DFT results

Compound  Space group  Functional  ΔH_mix relative to Nb₂O₃ (R3̄) and Ta₂O₃ (R3̄) [meV/atom]
Ta₅Nb₃O₁₂  P1, #1  SevenNet-l3i5+D3(BJ) (machine-learned potential)  -33.04